1. Hf0.5Zr0.5O2, tetragonal, S.G. P42/nmc, 12.5% of cation sites occupied by Te, σ = 0, single SQS configuration, Hf14Zr14Te4O64: r2SCAN+rVV10 (remark: the tetragonal cell is distorted, and is tetragonal only on average) effective coordination number of O 3.2, mean bond length of O 2.132 Å
2. (2×1) phase of Cl-covered Si(001), reaction PH3(g) + Cl* → PH2* + HCl(g) (exchange with a surface group; the two bonds swap partners) at a surface Ge atom next to Ge, surface supercell of 2.36 nm²: ωB97M-V//r2SCAN+rVV10 (remark: not checked against measurements) activation barrier (from the adsorbed state) 0.81 eV, transition-state energy (relative to the separated reactants) 0.66 eV, reverse barrier (from an intermediate) 0.36 eV
3. 180-degree domain wall lying in (010) in ferroelectric Pca21 Hf0.5Zr0.5O2, with the tetragonal pattern reversed and the polar layers in register, which is locally Pbca, cations ordered in planes that alternate along c, at -3% biaxial strain across the polar axis: LDA on r2SCAN+rVV10 geometries (remark: not checked against measurements) wall energy -85 mJ/m², barrier for the whole wall to move one step (with oxygen crossing the cation plane) 183.4 mJ/m²
4. Gd,Ta co-doped antipolar orthorhombic Pbca Hf0.5Zr0.5O2 with 6.25% Gd and 6.25% Ta on the cation sites, σ = 0, single SQS configuration, Hf14Zr14Gd2Ta2O64: DFT (r2SCAN) (remark: not checked against measurements) shortest edge of the pseudocubic cell 5.043 Å, middle edge of the pseudocubic cell 5.097 Å, longest edge of the pseudocubic cell 5.257 Å
5. corundum (Al2O3), Rh substituting for Al (RhAl), neutral charge state: DFT (r2SCAN) distance from Rh to O (the 3 nearest O) 2.01 Å, stretching force constant between Rh and O (the 3 nearest O) 12.6 eV/Å², distance from Rh to O (the 4th to 6th nearest O) 2.02 Å, stretching force constant between Rh and O (the 4th to 6th nearest O) 11.8 eV/Å²
6. β-Si3N4(0001) bearing 6.0 NH2 groups and 6.0 NH groups per nm², reaction N-Ta(NtBu)(NEt2)2* + NH3 → N-Ta(NtBu)(NH2)(NEt2)* + HNEt2 (co-reactant's ligand exchange; following N-H* + Ta(NtBu)(NEt2)3 → N-Ta(NtBu)(NEt2)2* + HNEt2; the grafted Ta is bonded to one NH of the surface), surface supercell of 1.50 nm²: r2SCAN+rVV10 Bader charge of the reacting Ta atom at the transition state 2.58 e, Bader charge of the reacting H atom at the transition state 0.49 e
7. amorphous 4:1:1 indium-gallium-zinc oxide, In atom (bonded to 6 O; 3.34 Å from the defect) at interstitial H (charge -1; as H on metal; nearest metals In at 1.8 Å, In at 1.9 Å, Zn at 3.1 Å, In at 3.3 Å and Ga at 3.3 Å): HSE06 on r2SCAN geometries (remark: such values missed their lab check, which had only other elements; a learned potential made the glass; usually not the lowest form at this charge; the sign means little, as η is near 1) quadrupole coupling C_Q of ¹¹⁵In 303 MHz
8. hydroxylated monoclinic HfO2(-111), with 2.3 terminal OH and 2.3 bridging OH per nm², surface Hf atom (bonded to 7 O; 1.8 Å below the adsorbate-free surface's top heavy atom) beside intact adsorbed TaCl5, coverage 0.76 per nm²: HSE06 ΔSCF on r2SCAN+rVV10 geometries (remark: its lab check passed, but had no case like this; its calibration, in a metal, may not carry over; a bond of the surface opens; less sure for a transition metal in a compound) core-level Hf 4f7/2 binding energy (from the vacuum level of the adsorbate-free surface, calibrated to one measured line) 21.50 eV